ordered Mg0.2Zn0.8S0.2Se0.8 [No. 160]
functional: r2SCAN meta-GGA
average electron effective mass: 0.16 m0

BaSrZnMoO6 [No. 216]
functional: r2SCAN meta-GGA
average electron effective mass: 1.57 m0

MgPbSSe [No. 12]
functional: r²SCAN+rVV10+SOC
remark: doubtful
average electron effective mass: 0.36 m0

SrSnSe2 [Cm]
functional: DFT-LDA
remark: doubtful: the gap is so narrow that the bands may be inverted
average electron effective mass: 0.13 m0

Rb2K3NaF6 [No. 5]
functional: HSE06 hybrid DFT
average electron effective mass: 0.55 m0

ordered CdS0.4Te0.6 [No. 44]
functional: MS1
average electron effective mass: 0.09 m0

zinc diphosphide [No. 98]
functional: MN15-L
average electron effective mass: 0.30 m0

NaAlPb2O6 [R3]
functional: HSE06 hybrid DFT
average electron effective mass: 0.27 m0

Mg2BeHg3Se3Te3 [No. 8]
functional: r2SCAN meta-GGA
average electron effective mass: 0.08 m0

CsSnTlCl6 [No. 149]
functional: r²SCAN+SOC
average electron effective mass: 2.24 m0

Mg3ZnSn2O8 [P-3m1]
functional: r2SCAN meta-GGA
average electron effective mass: 0.32 m0

MgIn2Te4 [P-42m]
functional: DFT-LDA
average electron effective mass: 0.12 m0